Computed values

r²SCAN predicts that SnTi2HfY4O14 in No. 12 (remark: doubtful) has a hole mass (harmonic mean over directions) of 1.162 m_e. GGA-PBE predicts that lithium thiogermanate in No. 63 (remark: doubtful) has a hole mass (harmonic mean over directions) of 1.132 m_e. r²SCAN+D3(BJ) gives zirconium nitride chloride in No. 166 a hole mass (harmonic mean over directions) of 0.962 m_e. r²SCAN+rVV10 predicts that germanium dioxide in No. 182 has a hole mass (harmonic mean over directions) of 2.540 m_e. LDA gives ordered Mg0.5Zn0.5SnO3 in No. 146 a hole mass (harmonic mean over directions) of 2.154 m_e. rev-vdW-DF2 predicts that ordered SnS0.125Se0.625Te0.25 in No. 6 has a hole mass (harmonic mean over directions) of 0.335 m_e. LDA gives SnPS3 in No. 148 (remark: doubtful: differences from other cells or methods may come from unequal k-meshes, smearings or other settings) a hole mass (harmonic mean over directions) of 0.641 m_e. GGA-PBE predicts that ordered Hf0.5Zr0.5GeO4 in No. 119 has a hole mass (harmonic mean over directions) of 2.419 m_e and a highest zone-centre vibration of the computed cell of 863.5 cm⁻¹. GGA-PBE predicts that ordered Ga0.5Al0.5Sb0.75As0.25 in No. 8 (remark: doubtful: the gap is so narrow that the bands may be inverted) has a hole mass (harmonic mean over directions) of 0.077 m_e. r²SCAN+D3(BJ) predicts that ordered In0.5Al0.5As0.5Sb0.25P0.25 in No. 6 (remark: doubtful) has a hole mass (harmonic mean over directions) of 0.372 m_e. r²SCAN+D3(BJ)-ATM predicts that ordered InP0.5As0.25Sb0.25 in No. 25 (remark: doubtful: the gap is so narrow that the bands may be inverted) has a hole mass (harmonic mean over directions) of 0.066 m_e. r²SCAN gives ordered In0.75Al0.25Te in No. 63 a hole mass (harmonic mean over directions) of 0.381 m_e. r²SCAN gives W4Ag2YLaO16 in No. 5 (remark: doubtful) a hole mass (harmonic mean over directions) of 3.106 m_e. PW91 gives GeSb2Se2Te2 in No. 160 (remark: doubtful: the gap is so narrow that the bands may be inverted) a hole mass (harmonic mean over directions) of 0.733 m_e. PBE+D3 gives AuAgLi7N3 in No. 160 a hole mass (harmonic mean over directions) of 1.553 m_e. PBE+D3(BJ) gives a nanosheet of ordered Sb2S1.5Te1.5 in No. 12 (2 ML) (remark: doubtful) a hole mass (harmonic mean over directions) of 0.274 m_e. PBE+D3(BJ) gives a nanosheet of WSSe in No. 160 (2 ML) a hole mass (harmonic mean over directions) of 1.137 m_e. GGA-PBEsol predicts that ordered Ga0.5Al0.5P in No. 156 has a hole mass (harmonic mean over directions) of 0.321 m_e and a highest zone-centre vibration of the computed cell of 436.7 cm⁻¹. LDA predicts that ordered In0.5Ga0.5Se in No. 160 (remark: doubtful: the gap is so narrow that the bands may be inverted) has a hole mass (harmonic mean over directions) of 0.080 m_e. r²SCAN+rVV10 gives a sheet of Janus SnSSe in P3m1 (3 layers) a hole mass (harmonic mean over directions) of 0.418 m_e. GGA-PBE gives SnZr2Sr3O9 in No. 65 (remark: doubtful) a hole mass (harmonic mean over directions) of 1.236 m_e. r²SCAN+D3(BJ) predicts that ordered InSe0.5S0.5 in No. 160 has a hole mass (harmonic mean over directions) of 0.273 m_e. PBE+U gives ordered ZnTe0.25S0.25Se0.5 in No. 8 a hole mass (harmonic mean over directions) of 0.294 m_e. GGA-PBEsol gives scandium tantalate in No. 7 (remark: doubtful) a hole mass (harmonic mean over directions) of 3.580 m_e.